formula	space group	method	average volume per atom [Å³ per atom]
Sc₃AlO	Cmmm, #65	TM	17